Calculated properties

* D022 VNi3 in I4/mmm: DFT (r2SCAN) (remark: not checked against measurements) ρ₀λ product along a (constant mean free path approximation) 12.4 ×10⁻¹⁶ Ω m², resistivity–mean free path product for transport along c, constant-λ approximation 11.4 ×10⁻¹⁶ Ω m², orientation-averaged ρ₀λ figure of merit in the constant-mean-free-path approximation 12.0 ×10⁻¹⁶ Ω m²
* Y2MgGe2 in P4/mbm, r2SCAN structure: LAK ρ₀λ product along a (constant mean free path approximation) 46.0 ×10⁻¹⁶ Ω m², resistivity–mean free path product for transport along c, constant-λ approximation 23.7 ×10⁻¹⁶ Ω m², resistivity-mean free path product ρλ in the constant-λ approximation (from the orientationally averaged conductivity) 35.0 ×10⁻¹⁶ Ω m²
* LaRu2Ge2 in I4/mmm, r2SCAN structure: hybrid DFT (HSE06) ρ₀λ product along a (constant mean free path approximation) 27.8 ×10⁻¹⁶ Ω m², resistivity–mean free path product for transport along c, constant-λ approximation 10.9 ×10⁻¹⁶ Ω m², resistivity-mean free path product ρλ in the constant-λ approximation (from the orientationally averaged conductivity) 18.4 ×10⁻¹⁶ Ω m²
* monoclinic hafnium tritelluride in P21/m, no. 11, r2SCAN cell and atomic positions, with c > a > b: LAK (remark: without dispersion, so weakly bound layers or chains may lie too far apart) resistivity-mean free path product ρλ in the constant-λ approximation (from the orientationally averaged conductivity) 33.5 ×10⁻¹⁶ Ω m²
* L12 ZrIr3: DFT-PBEsol (remark: not checked against measurements) ρ₀ × λ, isotropic constant electron mean free path 7.83 ×10⁻¹⁶ Ω m²
* NaCl-type tin monophosphide, r²SCAN geometry: DFT-PBEsol ρ₀ × λ, isotropic constant electron mean free path 9.02 ×10⁻¹⁶ Ω m²
* TiCuGe in Pnma, r2SCAN structure, axes b < a < c: r2SCAN+SOC ρ₀λ product along a (constant mean free path approximation) 13.6 ×10⁻¹⁶ Ω m², resistivity–mean free path product for transport along b, constant-λ approximation 25.6 ×10⁻¹⁶ Ω m², resistivity–mean free path product for transport along c, constant-λ approximation 24.5 ×10⁻¹⁶ Ω m², resistivity-mean free path product ρλ in the constant-λ approximation (from the orientationally averaged conductivity) 19.5 ×10⁻¹⁶ Ω m²
* rhombohedral YNi12B6 in R-3m, no. 166, r²SCAN geometry: DFT (r2SCAN) ρ₀λ product along a (constant mean free path approximation) 14.6 ×10⁻¹⁶ Ω m², resistivity–mean free path product for transport along c, constant-λ approximation 12.3 ×10⁻¹⁶ Ω m², resistivity-mean free path product ρλ in the constant-λ approximation (from the orientationally averaged conductivity) 13.7 ×10⁻¹⁶ Ω m²
* monoclinic Zr2Cu in C2/m, no. 12, relaxed using the r2SCAN functional, b the shortest axis and a the longest: DFT-PBEsol resistivity-mean free path product ρλ in the constant-λ approximation (from the orientationally averaged conductivity) 15.2 ×10⁻¹⁶ Ω m²
* tetragonal La3Ta2N6 in I4/mmm, no. 139, r²SCAN geometry: LAK ρ₀λ product along a (constant mean free path approximation) 26.7 ×10⁻¹⁶ Ω m², resistivity–mean free path product for transport along c, constant-λ approximation 773 ×10⁻¹⁶ Ω m², resistivity-mean free path product ρλ in the constant-λ approximation (from the orientationally averaged conductivity) 39.4 ×10⁻¹⁶ Ω m²
* orthorhombic La3Pd5Si in Imma, no. 74, DFT-r2SCAN optimised structure, a0 < c0 < b0: r2SCAN+SOC ρ₀λ product along a (constant mean free path approximation) 26.2 ×10⁻¹⁶ Ω m², resistivity–mean free path product for transport along b, constant-λ approximation 34.6 ×10⁻¹⁶ Ω m², resistivity–mean free path product for transport along c, constant-λ approximation 35.0 ×10⁻¹⁶ Ω m², resistivity-mean free path product ρλ in the constant-λ approximation (from the orientationally averaged conductivity) 31.3 ×10⁻¹⁶ Ω m²
* rhombohedral Na5Sn2 in R-3m, no. 166, r²SCAN geometry: DFT-PBEsol ρ₀λ product along a (constant mean free path approximation) 31.3 ×10⁻¹⁶ Ω m², resistivity–mean free path product for transport along c, constant-λ approximation 50.3 ×10⁻¹⁶ Ω m², resistivity-mean free path product ρλ in the constant-λ approximation (from the orientationally averaged conductivity) 35.8 ×10⁻¹⁶ Ω m²
* CsCl-type LaZn in Pm-3m, no. 221, r²SCAN geometry: LAK (remark: the lattice has imaginary phonons at 295 K in one or more functionals) ρ₀ × λ, isotropic constant electron mean free path 12.5 ×10⁻¹⁶ Ω m²
* tetragonal YRh2B2C in I4/mmm, no. 139, r²SCAN geometry: r2SCAN+SOC ρ₀λ product along a (constant mean free path approximation) 13.2 ×10⁻¹⁶ Ω m², resistivity–mean free path product for transport along c, constant-λ approximation 15.8 ×10⁻¹⁶ Ω m², resistivity-mean free path product ρλ in the constant-λ approximation (from the orientationally averaged conductivity) 14.0 ×10⁻¹⁶ Ω m²
* Heusler MgNi2In: r2SCAN+SOC (remark: not checked against measurements) ρ₀ × λ, isotropic constant electron mean free path 7.65 ×10⁻¹⁶ Ω m²
* body-centered cubic elemental thallium, r²SCAN geometry: hybrid DFT (HSE06) (remark: the lattice has imaginary phonons at 295 K in one or more functionals) ρ₀ × λ, isotropic constant electron mean free path 9.49 ×10⁻¹⁶ Ω m²
* V3GeN in Cmcm, r2SCAN structure, axes a < c < b: LAK (remark: a lower, magnetic state may exist) ρ₀λ product along a (constant mean free path approximation) 12.3 ×10⁻¹⁶ Ω m², resistivity–mean free path product for transport along b, constant-λ approximation 13.0 ×10⁻¹⁶ Ω m², resistivity–mean free path product for transport along c, constant-λ approximation 10.7 ×10⁻¹⁶ Ω m², resistivity-mean free path product ρλ in the constant-λ approximation (from the orientationally averaged conductivity) 11.9 ×10⁻¹⁶ Ω m²
* orthorhombic Lu3Ir3Ga8 in Immm, no. 71, r²SCAN geometry, a < b < c setting: hybrid DFT (HSE06) ρ₀λ product along a (constant mean free path approximation) 16.0 ×10⁻¹⁶ Ω m², resistivity–mean free path product for transport along b, constant-λ approximation 22.1 ×10⁻¹⁶ Ω m², resistivity–mean free path product for transport along c, constant-λ approximation 37.6 ×10⁻¹⁶ Ω m², resistivity-mean free path product ρλ in the constant-λ approximation (from the orientationally averaged conductivity) 22.3 ×10⁻¹⁶ Ω m²
* HfCuGa in P63/mmc, r2SCAN structure: DFT-PBEsol (remark: the lattice has imaginary phonons at 295 K in one or more functionals) ρ₀λ product along a (constant mean free path approximation) 11.4 ×10⁻¹⁶ Ω m², resistivity–mean free path product for transport along c, constant-λ approximation 8.46 ×10⁻¹⁶ Ω m², resistivity-mean free path product ρλ in the constant-λ approximation (from the orientationally averaged conductivity) 10.2 ×10⁻¹⁶ Ω m²
* SrHg2In2 in I4/mmm, r2SCAN structure: hybrid DFT (HSE06) ρ₀λ product along a (constant mean free path approximation) 13.2 ×10⁻¹⁶ Ω m², resistivity–mean free path product for transport along c, constant-λ approximation 18.0 ×10⁻¹⁶ Ω m², resistivity-mean free path product ρλ in the constant-λ approximation (from the orientationally averaged conductivity) 14.5 ×10⁻¹⁶ Ω m²
* tetragonal YRh2Si2 in I4/mmm, no. 139, r²SCAN geometry: LAK ρ₀λ product along a (constant mean free path approximation) 19.7 ×10⁻¹⁶ Ω m², resistivity–mean free path product for transport along c, constant-λ approximation 11.4 ×10⁻¹⁶ Ω m², resistivity-mean free path product ρλ in the constant-λ approximation (from the orientationally averaged conductivity) 15.8 ×10⁻¹⁶ Ω m²
* tetragonal Pd5SnSi in P4/mmm, no. 123, r²SCAN geometry: hybrid DFT (HSE06) ρ₀λ product along a (constant mean free path approximation) 29.2 ×10⁻¹⁶ Ω m², resistivity–mean free path product for transport along c, constant-λ approximation 27.4 ×10⁻¹⁶ Ω m², resistivity-mean free path product ρλ in the constant-λ approximation (from the orientationally averaged conductivity) 28.6 ×10⁻¹⁶ Ω m²
* orthorhombic Ta3S2 in Aem2, no. 39, crystal structure from r2SCAN, cell edges c, a, b in order of increasing length: r2SCAN+SOC (remark: its Fermi surface is small, so slight doping could change this greatly) ρ₀λ product along a (constant mean free path approximation) 234 ×10⁻¹⁶ Ω m², resistivity–mean free path product for transport along b, constant-λ approximation 888 ×10⁻¹⁶ Ω m², resistivity–mean free path product for transport along c, constant-λ approximation 288 ×10⁻¹⁶ Ω m², resistivity-mean free path product ρλ in the constant-λ approximation (from the orientationally averaged conductivity) 338 ×10⁻¹⁶ Ω m²
* Pd3P in Pnma, r2SCAN structure, axes c < a < b: LAK ρ₀λ product along a (constant mean free path approximation) 16.5 ×10⁻¹⁶ Ω m², resistivity–mean free path product for transport along b, constant-λ approximation 20.2 ×10⁻¹⁶ Ω m², resistivity–mean free path product for transport along c, constant-λ approximation 17.2 ×10⁻¹⁶ Ω m², resistivity-mean free path product ρλ in the constant-λ approximation (from the orientationally averaged conductivity) 17.8 ×10⁻¹⁶ Ω m²
* La7Ni16 in I-42m, r2SCAN structure: DFT (r2SCAN) ρ₀λ product along a (constant mean free path approximation) 33.4 ×10⁻¹⁶ Ω m², resistivity–mean free path product for transport along c, constant-λ approximation 30.3 ×10⁻¹⁶ Ω m², resistivity-mean free path product ρλ in the constant-λ approximation (from the orientationally averaged conductivity) 32.3 ×10⁻¹⁶ Ω m²
* Ti2SnC MAX phase in P63/mmc: hybrid DFT (HSE06) (remark: not checked against measurements) ρ₀λ product along a (constant mean free path approximation) 10.4 ×10⁻¹⁶ Ω m², resistivity–mean free path product for transport along c, constant-λ approximation 27.5 ×10⁻¹⁶ Ω m², orientation-averaged ρ₀λ figure of merit in the constant-mean-free-path approximation 13.1 ×10⁻¹⁶ Ω m²
* LaPdGa6 in P4/mmm, r2SCAN structure: DFT-PBEsol ρ₀λ product along a (constant mean free path approximation) 13.9 ×10⁻¹⁶ Ω m², resistivity–mean free path product for transport along c, constant-λ approximation 29.0 ×10⁻¹⁶ Ω m², resistivity-mean free path product ρλ in the constant-λ approximation (from the orientationally averaged conductivity) 16.8 ×10⁻¹⁶ Ω m²
* orthorhombic BaPd4B in Pnma, no. 62, r2SCAN cell and atomic positions, with c > a > b: DFT (r2SCAN) ρ₀λ product along a (constant mean free path approximation) 18.8 ×10⁻¹⁶ Ω m², resistivity–mean free path product for transport along b, constant-λ approximation 34.5 ×10⁻¹⁶ Ω m², resistivity–mean free path product for transport along c, constant-λ approximation 61.0 ×10⁻¹⁶ Ω m², resistivity-mean free path product ρλ in the constant-λ approximation (from the orientationally averaged conductivity) 30.4 ×10⁻¹⁶ Ω m²
* BaGaGe in P63/mmc, r2SCAN structure: r2SCAN+SOC ρ₀λ product along a (constant mean free path approximation) 23.0 ×10⁻¹⁶ Ω m², resistivity–mean free path product for transport along c, constant-λ approximation 31.1 ×10⁻¹⁶ Ω m², resistivity-mean free path product ρλ in the constant-λ approximation (from the orientationally averaged conductivity) 25.2 ×10⁻¹⁶ Ω m²
* MgGa2 in P63/mmc, r2SCAN structure: DFT-PBEsol ρ₀λ product along a (constant mean free path approximation) 12.9 ×10⁻¹⁶ Ω m², resistivity–mean free path product for transport along c, constant-λ approximation 17.9 ×10⁻¹⁶ Ω m², resistivity-mean free path product ρλ in the constant-λ approximation (from the orientationally averaged conductivity) 14.2 ×10⁻¹⁶ Ω m²
* tetragonal YBi2Cu2O4Se2 in I4/mmm, no. 139, r²SCAN geometry: DFT (r2SCAN) ρ₀λ product along a (constant mean free path approximation) 32.5 ×10⁻¹⁶ Ω m², resistivity–mean free path product for transport along c, constant-λ approximation 1290 ×10⁻¹⁶ Ω m², resistivity-mean free path product ρλ in the constant-λ approximation (from the orientationally averaged conductivity) 48.1 ×10⁻¹⁶ Ω m²
* rhombohedral Al5Mo in R-3c, no. 167, r²SCAN geometry: DFT-PBEsol ρ₀λ product along a (constant mean free path approximation) 22.3 ×10⁻¹⁶ Ω m², resistivity–mean free path product for transport along c, constant-λ approximation 19.8 ×10⁻¹⁶ Ω m², resistivity-mean free path product ρλ in the constant-λ approximation (from the orientationally averaged conductivity) 21.4 ×10⁻¹⁶ Ω m²